Compound & Space group & Case & Theory & Remark & Result \\
\hline
Bi4SeTe5 & - & two-dimensional crystal, uniaxial ΔL/L0 = +1.2% along the in-plane direction orthogonal to a shortest lattice vector & HSE06@PBE & - & calculated smallest direct gap 1.697 eV \\
KBiO2 & R-3m & at 2.5 GPa & r2SCAN+D3(BJ) & doubtful & direction-averaged hole mass mh (harmonic mean) 2.037 m_0 \\
In3P2As & Imm2 & - & GFN1-xTB (tight binding) & - & compression modulus 62 GPa \\
AlYO3 & R32 & - & HSEsol & - & calculated smallest direct gap 5.800 eV \\
ZnSnO2 & Pm & at 2 gigapascals & LDA & - & calculated smallest direct gap 0.321 eV \\
half-Heusler PtHfGe & - & - & PBE & - & density ρ 12.61 g/cm^3; mean NN distance 2.672 Å; lattice parameter along the a axis 6.171 Å; average nearest-neighbor distance at the 4-coordinate Hf site 2.672 Å \\
Cd2STe & P3m1 & uniaxial [11-20] strain of +1% & HSE06 & - & calculated smallest direct gap 0.848 eV \\
cubic SnTe & - & uniaxial ε_[110] = +2.4%, ε⊥ = 0 & r2SCAN & - & mean NN distance 3.188 Å; shortest Sn nearest-neighbour distance 3.188 Å; longest Sn–X distance (X = first-shell neighbor) 3.226 Å \\